DFT results

Crystal & Space group & Case & Theory & Remark & Specific surface energy [J m-2] \\
\hline
SrPdP & P63/mmc, #194 & (11-20) facet, 8.2 Å thick & r²SCAN & - & 1.12 \\
Al5P2As2Sb & Cm, #8 & (010) facet, 6.0 Å thick & HSE12s & doubtful: it includes the strain energy of another functional's geometry & 0.88 \\
LaPdSi & P63/mmc, #194 & (11-20) facet, 6.3 Å thick & r2SCAN+rVV10+SOC & - & 1.55 \\
BaAuSbTe3 & P21/m, #11 & (010) facet, 8.9 Å thick & r²SCAN & - & 0.24 \\
ZrNbW2N4 & P-6m2, #187 & (11-20) facet, 7.3 Å thick & r2SCAN+SOC & doubtful: it includes the strain energy of another functional's geometry & 2.08 \\
IrCoNi2Al4 & I4mm & (100) surface, 6.0 Å film & r²SCAN & - & 2.02 \\
BaAuSn & P-6m2, #187 & (11-20) facet, 4.9 Å thick & GGA-PBEsol & - & 0.68 \\
CsTlZn2Sb2 & P-3m1, #164 & (11-20) facet, 11.3 Å thick & LDA & doubtful: it includes the strain energy of another functional's geometry & 0.43 \\